First-principles data

Formula, Space group, Case, Method, Remark, Result
α-titanium(11-20) slab, -, 7.3 Å film, DFT-PBE, doubtful, DOS within ~0.2 eV of EF 1.134 states/eV per atom
Co2GeSi(100) slab, C2/m, 17.3 Å film, DFT-PBE, -, DOS within ~0.2 eV of EF 0.620 states/eV per atom
hcp manganese metal(0001) slab, -, 4.0 Å film, DFT-PBE, doubtful, DOS within ~0.2 eV of EF 1.397 states/eV per atom
Sn2Si2Ge3C(010) slab, Cm, 3.9 Å film, DFT-r2SCAN, doubtful, DOS within ~0.2 eV of EF 0.414 states/eV per atom
VReSi4(100) slab, C2/m, 19.1 Å film, revPBE, -, DOS within ~0.2 eV of EF 0.357 states/eV per atom
Ta, Im-3m, -, rSCAN, -, DOS within ~0.2 eV of EF 1.282 states/eV per atom; mean Fermi velocity ⟨vF⟩ 6.058 10⁵ m/s
CrN (chromium mononitride), P-6m2, "(11-20) surface, 5.3 Å film", DFT-PBEsol, doubtful, DOS within ~0.2 eV of EF 0.810 states/eV per atom
TiGeSi(010) slab, C2/c, 4.2 Å film, DFT-PBE, -, DOS within ~0.2 eV of EF 0.769 states/eV per atom